Simulation summary

| Crystal | System | Theory | Remark | Result |
|---|---|---|---|---|
| clean Ru(0001) | reaction Ru(tmm)(CO)3 → C7H5O3Ru* + H* (by C-H scission; Ru(tmm)(CO)3 = tricarbonyl(trimethylenemethane)ruthenium) at a full inhibitor layer of diethyl sulfide (bound by Et2S → C2H5S* + C2H5*; 2.5 per nm²), 1.57 nm² supercell, gas pressure 10 Pa | transition-state theory on optB88-vdW//r2SCAN+rVV10 | not checked against measurements; from a constrained structure, not a true saddle; the inhibitors move aside, over an unknown barrier; the top may be a constrained point on the way into the layer; with estimated vibrations | log10 of the site-normalized net reaction rate in s⁻¹ at 150 °C, with competing channels neglected -4.6; log10 of the site-normalized net reaction rate in s⁻¹ at 250 °C, with competing channels neglected -3.9; log10 of the site-normalized net reaction rate in s⁻¹ at 350 °C, with competing channels neglected -3.4 |
| amorphous HfO2 surface bearing 6.7 OH groups per nm² | reaction [C7H5O2]* + HfCl4 → Cl* + [C7H5O2]HfCl3* at a full inhibitor layer of benzoic acid (bound by PhCOOH + OH* → C7H5O2* + H2O; 5.0 per nm²), less one molecule per cell,, 1.19 nm² of surface per supercell | r2SCAN+rVV10 | an unconfirmed saddle; one patch of a glass that a learned potential made | transition-state Bader charge of the reacting O atom -1.26 e; transition-state Bader charge of the reacting Cl atom -0.68 e |
| clean TiN(100) | dicarbonyl(cyclopentadienyl)(ethyl)ruthenium adsorbed, 1.16 nm² supercell, gas pressure 10 Pa | transition-state theory on optB88-vdW//r2SCAN+rVV10 | not checked against measurements | log₁₀ of the equilibrium fractional surface coverage of the undissociated molecule at 250 °C, reactions excluded -1.0 |
| a-Ta2O5 at 4.7 OH nm⁻² with surface-bound O-MoH(C5H5)2* from the Cp2MoH2 + O-H* step with H2 elimination | reaction MoH(C5H5)2* + H2 → MoH2(C5H5)2* + H* (with that H on an atom that held the fragment, and then MoC10H12 leaves to the gas), 1.27 nm² supercell, gas pressure 10 Pa | transition-state theory on HSE06-D3(BJ)//r2SCAN+rVV10 | not checked against measurements; a lower path may exist; one patch of a glass that a learned potential made; the precursor's own reaction is doubtful; the slab has a lower form | Arrhenius activation energy of the surface reaction starting from the adsorbed state at 250 °C 1.09 eV; log10[k(250 °C)/s⁻¹] for the adsorbed precursor state reacting 1.1; log10 of the reverse rate constant in s⁻¹ at 250 °C 0.3; log10 of the reactive sticking probability at 250 °C -11.6 |
| clean Cu(111) | reaction Ru(EtCp)2 → C14H17Ru* + H* (by C-H scission; Ru(EtCp)2 = bis(ethylcyclopentadienyl)ruthenium) at a full inhibitor layer of butylsilane (bound by SiH3(nBu) → SiC4H11* + ½ H2; 6.1 per nm²), 1.48 nm² of surface per supercell | optB88-vdW//r2SCAN+rVV10 | not checked against measurements; a surface atom is drawn up, over an unknown barrier; from a constrained structure, not a true saddle | transition-state energy relative to the separated reactants 4.14 eV; Ea from the adsorbed state 4.82 eV; ETS(inhibited) − ETS(uninhibited), each at its best site 3.96 eV |
| methylated amorphous SiO2 as a model for SiOCH, with 2.8 Si–CH3 nm⁻² and 1.4 OH nm⁻² | reaction Si(NCO)4 → SiC4N4O4(CH3)* (in which the surface's Si-C bond parts, with what it took from the surface in brackets), 1.45 nm² of surface per supercell | HSE06-D3(BJ)//r2SCAN+rVV10 | r2SCAN+rVV10 missed its lab check on barriers; one patch of a glass that a learned potential made; the slab may have a lower form | Ea from the adsorbed state 2.87 eV; transition-state energy relative to the separated reactants 1.92 eV |
| hydroxylated monoclinic ZrO2(-111), with 4.5 bridging OH per nm², carrying the product of O-H* + Mo(MeCp)(CO)2(NO) → O-Mo(CO)2(NO)* + MeCpH | reaction Mo(CO)2(NO)* + H2 → MoH(CO)2(NO)* + H* (with that H on an atom that held the fragment), 1.33 nm² of surface per supercell | ωB97M-V//r2SCAN+rVV10 | not checked against measurements; the reference surface relaxed to a lower form | Ea from the adsorbed state 0.41 eV; transition-state energy relative to the separated reactants 0.33 eV; reaction energy before product desorption, relative to the separated reactants -1.20 eV |
| clean Mo(110) | reaction Al(iBu)3 → C12H26Al* + H* (by C-H scission; Al(iBu)3 = triisobutylaluminium) at a full inhibitor layer of aniline (bound by aniline → C6H6N* + ½ H2; 2.6 per nm²), 1.54 nm² of surface per supercell | rev-vdW-DF2//r2SCAN+rVV10 | not checked against measurements; from a constrained structure, not a true saddle | transition-state energy relative to the separated reactants 2.18 eV; Ea from the adsorbed state 3.18 eV; ETS(inhibited) − ETS(uninhibited), each at its best site 4.31 eV |
| amorphous Si3N4 film surface with NH2 and NH site densities of 4.3 and 4.3 nm⁻², respectively | reaction N-H* + HfCl4 → N-HfCl3* + HCl at a full inhibitor layer of pinacolborane (bound by HBpin + H* → BC6H12O2* + H2; 1.7 per nm²), less one molecule per cell,, 1.16 nm² of surface per supercell | r2SCAN+rVV10 | one patch of a glass that a learned potential made; the slab has a lower form | TS bond length of the reacting Hf–N pair 2.14 angstrom; reacting N-H distance at the transition state (shorter of two) 1.49 angstrom; larger reactive N-H separation at the transition state 4.01 angstrom; TS bond length of the reacting Hf–Cl pair 4.16 angstrom; TS bond length of the reacting H–Cl pair 1.44 angstrom |
| wz-CoO(0001) with 5.7 bridging OH nm⁻², as a model of the native oxide on cobalt | reaction C3H9OSi* + H* → C3H10OSi at a full inhibitor layer of (dimethylamino)trimethylsilane (bound by SiMe3(NMe2) + H* → SiC3H9* + C2H7N; 2.8 per nm²), 1.40 nm² of surface per supercell | optB88-vdW//r2SCAN+rVV10 | r2SCAN+rVV10 missed its lab check on layers' densities and losses; the saddle may be that of another motion; this method nearly closes the oxide's gap | activation barrier 0.97 eV |
| bare TaN(100) (cubic, distorted) | trichloro(cyclopentadienyl)hafnium adsorbed, 1.54 nm² of surface per supercell | transition-state theory on optB88-vdW//r2SCAN+rVV10 | not checked against measurements; a structure isn't fully relaxed; its electronic state is in doubt; the ideal slab's distortion is peculiar to this cell | Arrhenius activation energy for molecular desorption (250 °C) 3.21 eV; lg(k_des/s⁻¹), molecular desorption, T = 150 °C -18.8; lg(k_des/s⁻¹), molecular desorption, T = 250 °C -11.5; lg(k_des/s⁻¹), molecular desorption, T = 350 °C -6.6; lg(k_des/s⁻¹), molecular desorption, T = 450 °C -3.0 |
| amorphous Al2O3 with 7.2 OH per nm² | reaction [C6H6N]* + InMe3 → Me* + [C6H6N]InMe2 (InMe3 = trimethylindium) at a full inhibitor layer of aniline (bound by aniline + OH* → C6H6N* + H2O; 4.5 per nm²), 1.11 nm² cell, gas at 10 Pa | transition-state theory on ωB97M-V//r2SCAN+rVV10 | not checked against measurements; one patch of a glass that a learned potential made; the slab has a lower form; with estimated vibrations | log10 of the site-normalized net reaction rate in s⁻¹ at 150 °C, with competing channels neglected -21.1; log10 of the site-normalized net reaction rate in s⁻¹ at 250 °C, with competing channels neglected -16.8; log10 of the site-normalized net reaction rate in s⁻¹ at 350 °C, with competing channels neglected -14.6 |
| clean C54-TiSi2(001) | H2O adsorbed on a full inhibitor layer of butanal (bound by butanal → C4H7O* + H*; 3.8 per nm²), 1.57 nm² of surface per supercell | RPBE//r2SCAN+rVV10 | r2SCAN+rVV10 missed its lab check on layers' densities and losses; the slab has a lower form | ΔE_ads for the molecularly adsorbed state (negative = stable) -0.08 eV |
| bare W(110) | reaction TaCl5 → TaCl4* + Cl* at a full inhibitor layer of butanethiol (bound by BuSH → C4H9S* + ½ H2; 6.1 per nm²), less one molecule per cell,, 1.48 nm² cell | r2SCAN+rVV10 | not checked against measurements; the inhibitors move aside, over an unknown barrier; the reference layer relaxed to a lower form; the top may be a constrained point on the way into the layer | transition-state energy relative to the separated reactants 0.71 eV; ETS(inhibited) − ETS(uninhibited), each at its best site 5.21 eV |
| native oxide of tungsten, modeled as amorphous WO3 with 4.1 OH per nm² | reaction O-H* + MoCl5 → O-MoCl4* + HCl at a full inhibitor layer of acetic acid (bound by AcOH + OH* → C2H3O2* + H2O; 3.4 per nm²), less one molecule per cell,, 1.46 nm² of surface per supercell | r2SCAN+rVV10 | an unconfirmed saddle; may be too low, as electrons probably enter the slab's coarsely sampled conduction band; one patch of a glass that a learned potential made | transition-state Bader charge of the reacting H atom 0.43 e; transition-state Bader charge of the reacting Mo atom 2.19 e; transition-state Bader charge of the reacting Cl atom -0.34 e |
| Ge(100)-(2×1), with one H on each dimer atom | reaction Ge-H* + Si2H6 → Ge-SiH3* + SiH4, 1.28 nm² cell | HSE06-D3(BJ)//r2SCAN+rVV10 | r2SCAN+rVV10 missed its lab check on barriers; other bonds change too | Ea from the adsorbed state 2.10 eV; transition-state energy relative to the separated reactants 1.54 eV |
| clean Pt(111) | MoCl5 adsorbed on a full inhibitor layer of butylphosphonic acid (bound by BuPO3H2 → PC4H10O3* + ½ H2; 4.8 per nm²), 1.67 nm² of surface per supercell | transition-state theory on rev-vdW-DF2//r2SCAN+rVV10 | not checked against measurements; with estimated vibrations | Arrhenius activation energy for molecular desorption (400 °C) 0.72 eV; lg(k_des/s⁻¹), molecular desorption, T = 250 °C 11.2; lg(k_des/s⁻¹), molecular desorption, T = 400 °C 12.8 |
| amorphous InGaZnO4 with 6.9 OH per nm² | reaction O-H* + Hf(MeCp)2Me(OMe) → O-Hf(MeCp)2Me* + MeOH (Hf(MeCp)2Me(OMe) = methoxo(methyl)bis(methylcyclopentadienyl)hafnium), 1.16 nm² cell | r2SCAN+rVV10 | this method missed its lab check on barriers; one patch of a glass that a learned potential made; the slab has a lower form | Ea from the adsorbed state 0.62 eV; transition-state energy relative to the separated reactants -1.03 eV |
| bare cubic TaN(100), distorted versus amorphous SiO2 with 4.1 OH per nm² | initial uptake of MoOCl4 with no inhibitor, partial pressure of the precursor: 10 Pa | transition-state theory on rev-vdW-DF2//r2SCAN+rVV10 (no better than guessing on published processes) | this method missed its lab check on sticking probabilities; first steps on ideal surfaces, not a film's selectivity; one patch of a glass that a learned potential made; the slab has a lower form; this approach missed its lab check on selectivity; uptake on TaN(100) may be too high | log₁₀ of the uptake-rate ratio of TaN(100) to SiO2 at 250 °C 2.3; log₁₀ of the uptake-rate ratio of TaN(100) to SiO2 at 400 °C 2.9; log₁₀ of the uptake-rate ratio of TaN(100) to SiO2 at 550 °C 3.2 |
| clean Rh(111) | reaction MoO2Cl2 → MoOCl2* + O* at a full inhibitor layer of (dimethylamino)trimethylsilane (bound by SiMe3(NMe2) → SiC5H14N* + ½ H2; 2.0 per nm²), 0.99 nm² of surface per supercell | r2SCAN+rVV10 | r2SCAN+rVV10's magnetism here may be an artefact; the inhibitors move aside, over an unknown barrier | TS bond length of the reacting Mo–O pair 2.86 angstrom; TS bond length of the reacting O–Rh pair 1.97 angstrom |
| rutile SnO2(110) bearing 4.7 on-top (terminal) OH and 4.7 bridging OH per square nanometre | reaction Ru(tmm)(CO)3 → Ru(tmm)(CO)2* + CO (Ru(tmm)(CO)3 = tricarbonyl(trimethylenemethane)ruthenium) at a full inhibitor layer of (dimethylamino)trimethylsilane (bound by SiMe3(NMe2) + H* → SiC3H9* + C2H7N; 2.3 per nm²), 1.29 nm² of surface per supercell | rev-vdW-DF2//r2SCAN+rVV10 | not checked against measurements; from a constrained structure, not a true saddle; sensitive to the slab's thickness | transition-state energy relative to the separated reactants 4.13 eV; Ea from the adsorbed state 4.46 eV; ETS(inhibited) − ETS(uninhibited), each at its best site 2.95 eV |
| Cu2O(100) with 5.6 bridging OH/nm² (model of native copper oxide) | reaction C2H5O* + H2O → EtOH + OH* at a full inhibitor layer of ethanol (bound by EtOH + OH* → C2H5O* + H2O; 5.6 per nm²), 1.43 nm² of surface per supercell | HSE06-D3(BJ)//r2SCAN+rVV10 | r2SCAN+rVV10 missed its lab check on layers' densities and losses; the gaseous product is hardly bound there | reaction energy before product desorption, relative to the separated reactants 0.35 eV |
| model ruthenium native oxide, disordered RuO2 on Ru(0001), OH density 3.8 per nm² | reaction C6H6N* + H2O → aniline + OH* at a full inhibitor layer of aniline (bound by aniline + OH* → C6H6N* + H2O; 3.8 per nm²), 1.57 nm² supercell, gas pressure 10 Pa | transition-state theory on rev-vdW-DF2//r2SCAN+rVV10 | r2SCAN+rVV10 missed its lab check on layers' densities and losses; a higher saddle may lie on the way; an upper limit; its electronic state is in doubt; one patch of a glass that a learned potential made | log10 of the site-normalized net reaction rate in s⁻¹ at 150 °C, with competing channels neglected -4.1; log10 of the site-normalized net reaction rate in s⁻¹ at 250 °C, with competing channels neglected -2.4; log10 of the site-normalized net reaction rate in s⁻¹ at 350 °C, with competing channels neglected -1.8; log10 of the site-normalized net reaction rate in s⁻¹ at 450 °C, with competing channels neglected -1.5 |